{"compound": "HfZrO4", "space_group": "Pc", "system": "Sc on Hf's site, polar orthorhombic phase, Hf and Zr in alternate (001) planes, charge 0, spin 1/2, about C1 symmetry, nucleus: Sc with 7 O at 2.11 to 2.32 Å, part of the defect, 2.16 Å from the atom with the most spin", "method": "DD-PBE0 on HSE06 geometries", "remark": "not checked against measurements; a lower, rearranged state exists", "quadrupole coupling eQVzz/h of ⁴⁵Sc [MHz]": 9.02}
{"compound": "periclase (magnesium oxide)", "system": "pair made of Sc replacing Mg and Sc replacing Mg, charge 0, spin 1, about D2h symmetry, nucleus: Sc with 6 O at 2.17 to 2.25 Å, part of the defect and with the most spin, mean of 2 alike", "method": "DD-PBE0 on HSE06 geometries", "remark": "not checked against measurements; the sign means little, as η is near 1", "quadrupole coupling eQVzz/h of ⁴⁵Sc [MHz]": 4.74}